DFT results

crystal & symmetry & method & result \\
\hline
HgMg$_2$Te$_3$ & Cc & the study of doping limits (r2SCAN+rVV10, against HSE06's band edges) & n-type pinning energy below the CBM 0.30 eV; Fermi-level limit for hole doping, measured upward from the top of the valence band 0.25 eV \\
SnCdGeO$_5$ & C2/c & the study of doping limits (r2SCAN, against HSE06's band edges) & n-type pinning energy below the CBM -0.84 eV \\
Zr$_2$N$_2$Se & Immm & the study of doping limits (r2SCAN, against HSE06's band edges) & n-type pinning energy below the CBM -0.40 eV \\
InGaAs2 & Pmc21 & the study of doping limits (r2SCAN+rVV10, against HSE06's band edges) & n-type pinning energy below the CBM -0.69 eV \\
Ba6Ge2O & P21/c & the study of doping limits (r2SCAN, against HSE06's band edges) & n-type pinning energy below the CBM -0.35 eV; Fermi-level limit for hole doping, measured upward from the top of the valence band 0.24 eV \\
Tl3ScIn2Se6 & P-3m1 & the study of doping limits (r2SCAN+rVV10, against HSE06's band edges) & n-type pinning energy below the CBM -0.01 eV; Fermi-level limit for hole doping, measured upward from the top of the valence band -0.82 eV \\
AlGaNa$_2$S$_4$ & I$\bar{4}$2m & the study of doping limits (r2SCAN, against HSE06's band edges) & n-type pinning energy below the CBM 2.02 eV \\
ZrHfI$_8$ & P2/c & the study of doping limits (r2SCAN+rVV10, against HSE06's band edges) & n-type pinning energy below the CBM -0.67 eV \\
V$_6$Ba$_{10}$O$_{25}$ & P$\bar{6}$ & the study of doping limits (r2SCAN+rVV10, against HSE06's band edges) & n-type pinning energy below the CBM 0.75 eV \\
CuSr$_2$H$_5$ & Ama2 & the study of doping limits (r2SCAN+rVV10, against HSE06's band edges) & n-type pinning energy below the CBM 0.37 eV \\
SnGe$_6$Si & P$\bar{4}$2m & the study of doping limits (r2SCAN+rVV10, against HSE06's band edges) & n-type pinning energy below the CBM -0.61 eV \\
InNaGeSe$_4$ & P1 & the study of doping limits (r2SCAN+rVV10, against HSE06's band edges) & n-type pinning energy below the CBM 0.58 eV; Fermi-level limit for hole doping, measured upward from the top of the valence band 1.08 eV; lower of the n-type and p-type doping limits 0.58 eV \\
LiSiSe$_2$ & P$\bar{1}$ & the study of doping limits (r2SCAN, against HSE06's band edges) & n-type pinning energy below the CBM 0.74 eV \\
Cu$_2$Mg$_2$Ca$_3$As$_4$ & P$\bar{3}$m1 & the study of doping limits (r2SCAN, against HSE06's band edges) & n-type pinning energy below the CBM 0.62 eV; Fermi-level limit for hole doping, measured upward from the top of the valence band -1.44 eV \\
CaAg$_2$C$_2$O$_6$ & R$\bar{3}$ & the study of doping limits (r2SCAN, against HSE06's band edges) & n-type pinning energy below the CBM 1.26 eV; Fermi-level limit for hole doping, measured upward from the top of the valence band 0.95 eV \\
Ag$_2$BaGeS$_4$ & I$\bar{4}$2m & the study of doping limits (r2SCAN, against HSE06's band edges) & n-type pinning energy below the CBM 0.90 eV \\
VCuCs$_2$S$_4$ & Fddd & the study of doping limits (r2SCAN+rVV10, against HSE06's band edges) & n-type pinning energy below the CBM -0.45 eV \\
HgMgSeS & R3m & the study of doping limits (r2SCAN+rVV10, against HSE06's band edges) & n-type pinning energy below the CBM -0.19 eV; Fermi-level limit for hole doping, measured upward from the top of the valence band -0.37 eV \\
wurtzite AlN & P63mc & the study of doping limits (r2SCAN, against HSE06's band edges) & n-type pinning energy below the CBM -0.21 eV; Fermi-level limit for hole doping, measured upward from the top of the valence band 0.23 eV \\
strontium pyrotantalate & Cmcm & the study of doping limits (r2SCAN, against HSE06's band edges) & n-type pinning energy below the CBM -0.16 eV; Fermi-level limit for hole doping, measured upward from the top of the valence band 1.61 eV \\
Li3TaO4 & P2/c & the study of doping limits (r2SCAN, against HSE06's band edges) & n-type pinning energy below the CBM 0.81 eV; Fermi-level limit for hole doping, measured upward from the top of the valence band 1.68 eV \\
MgZn2O3 & P61 & the study of doping limits (r2SCAN, against HSE06's band edges) & n-type pinning energy below the CBM -1.39 eV; Fermi-level limit for hole doping, measured upward from the top of the valence band 0.13 eV \\
SnCdAg$_2$Te$_3$S & Cm & the study of doping limits (r2SCAN+rVV10, against HSE06's band edges) & n-type pinning energy below the CBM 0.12 eV; Fermi-level limit for hole doping, measured upward from the top of the valence band 0.02 eV \\
PdCs$_2$Sb$_2$ & Cmcm & the study of doping limits (r2SCAN+rVV10, against HSE06's band edges) & n-type pinning energy below the CBM -0.76 eV \\